DFT results

| Formula | Space group | Case | Method | Remark | Result | experiment |
|---|---|---|---|---|---|---|
| TiNiSi2 | Pmn21 | (100) face, d_slab = 3.8 Å | DFT-PBEsol | - | surface energy σ 1.70 J m⁻² | - |
| TiTaAlC | P-3m1 | neutral V_Ta, periodic cell with 32 atoms | DFT-PBEsol | - | mean outward relaxation of the nearest neighbours around the defect -0.006 Å; largest host-atom relaxation distance 0.061 Å | - |
| K2WBr6 | Fm-3m | - | SevenNet-l3i5 (machine-learned potential) | - | heat of formation -1.15 eV/atom | K2WBr6 (phase not stated): formation enthalpy = -1085 kJ/mol (single crystal, 298 K) |
| silver diphosphide (AgP2) | P21/c | (001) face, d_slab = 10.9 Å | PET-OMat-S (machine-learned potential) | - | surface energy σ 0.85 J m⁻² | - |
| covellite CuS | P63/mmc | (0001) surface, 13.7 Å film | DFT-PBEsol | - | density of states within about 0.2 eV of the Fermi energy 0.238 states/eV per atom | - |
| Ta2MoN3 | R32 | - | DFT-PBEsol | - | density of states within about 0.4 eV of the Fermi energy 0.338 states/eV per atom; VRH shear modulus G 216.4 GPa; Hill-averaged Young's modulus 542.6 GPa; maximum zone-centre vibrational frequency of the computational cell 575.0 cm⁻¹; mixing energy relative to MoN and TaN in the P-6m2 structure -2.395 meV atom⁻¹; Poisson's ratio (Voigt–Reuss–Hill average) 0.253 | - |
| CsNiCl3-type cesium cadmium tribromide | - | (10-10) face, d_slab = 13.2 Å | DFT (LDA) | - | electron affinity (EA) 3.11 eV | - |
| Sb3GaSeS3Te2 | Cm | - | DFT (LDA) | doubtful: it includes the strain energy of another functional's geometry | heat of formation -0.25 eV/atom | - |
| RbBiTe2 | P63/mmc | neutral V_Bi, vs. pure elements, 32 atoms/cell | DFT-PBEsol | doubtful | defect formation enthalpy ΔHf 3.87 eV | - |
| MnNi3 | - | (111)-oriented film, thickness of about 8 Å, with substitution of the outermost Ni by Co | DFT-PBEsol | - | electron work function 5.11 eV | - |
| BiSbTe3 | R3m | sheet, 2 layers | PBE0@PBE | - | theoretical bandgap 1.14 eV | - |
| Zr2N2ClBr | R3m | - | PET-OMat-S+D3(BJ) (machine-learned potential) | - | lowest q = 0 optical phonon frequency ν_opt (minus sign if imaginary) 94.77 cm⁻¹ | - |
| SrBi2O6 | P-31m | - | DFT-HSE06 | - | theoretical minimum direct band gap 2.908 eV | - |
| 1T-titanium(IV) selenide | - | 2D sheet, 1 ML | PBE+D3(BJ) | - | cleaving energy 0.57 J m⁻² | - |
| diamond-cubic germanium | - | (110) face, H-capped slab of thickness 4.0 Å | SCAN | - | IP 5.10 eV | - |
| Ga6Al12P3Si2As13 | P31m | middle one of the dopant pairs | PET-OMat-S (machine-learned potential) | - | pair interaction energy (negative = attractive) 0.088 eV | - |
| TaNb2C3 | P-3m1 | - | BLYP | - | density of states within about 0.4 eV of the Fermi energy 0.347 states/eV per atom | - |
| Sn2Ge5Si | R3m | neutral Ge-on-Sn antisite (next to 4 Ge), 32-atom cell, from the pure elements | PET-OMAD-S (machine-learned potential) | - | defect formation enthalpy ΔHf -0.12 eV | - |
| ordered Ba0.5Sr0.5F2 | R-3m | (11-20) face, d_slab = 6.5 Å | DFT-PBEsol | - | surface energy σ 0.65 J m⁻² | - |
| Hf2ZrS4Te2 | C2/m | - | r²SCAN+D3(BJ) | - | heat of formation -1.58 eV/atom | - |
| CdInAlO4 | Imma | - | DFT-r2SCAN | doubtful | hole effective mass (harmonic mean over directions) 1.438 m_e | - |
| Ti4Ni3PtSi4 | P-43m | - | TASK | - | hole effective mass (harmonic mean over directions) 0.762 m_e | - |
| chalcopyrite cadmium germanium diarsenide | - | (110) face, d_slab = 16.8 Å | r²SCAN+D3(BJ)-ATM | - | electron affinity (EA) 4.38 eV | - |
| AuGaTe2 | R3m | (11-20) surface, 6.8 Å film | DFT-PBEsol | - | IP 4.88 eV | - |
| cubic rhenium(VI) oxide | Pm-3m | - | optB88-vdW | doubtful | density of states within about 0.4 eV of the Fermi energy 0.220 states/eV per atom | - |
| ordered In0.5Ga0.5S | R3m | 2D sheet, 4L | PBE+D3(BJ) | doubtful | IP 6.25 eV | - |
| Ni3Sn2 | Pnma | - | PET-OMat-S (machine-learned potential) | - | V/N 15.3 Å³ per atom | - |
| indium monoantimonide (InSb) | Cmcm | Cd_In (next to 6 Sb), 1 out of 12 | WC | - | density of states within about 0.4 eV of the Fermi energy 0.400 states/eV per atom | - |
| Pt3TeSSe4 | - | 2D sheet | WC | doubtful | IP 5.65 eV | - |
| RuNiSi2 | Pmn21 | (010) face, d_slab = 10.9 Å | DFT-r2SCAN | - | average nearest-neighbor distance 2.319 Å; z_max − z_min of the slab's atomic positions 9.747 Å; minimum atomic pair distance r_min 2.263 Å | - |
| B1 common salt | - | (001) face, d_slab = 11.2 Å | DFT-PBE | - | electron affinity (EA) 1.75 eV | NaCl (rock salt, Fm-3m): electron affinity = 0.5 eV (single crystal, from lowering of Na work function at Na colloids in NaCl, photoconductivity versus photoemission threshold) |
| Nb2WVO8 | Cmm2 | (010) face, d_slab = 3.4 Å | DFT-PBEsol | not the ground state | density of states within about 0.2 eV of the Fermi energy 0.364 states/eV per atom; degree of spin polarisation around EF 36.07 %; largest atomic spin magnetic moment 1.769 μ_B | - |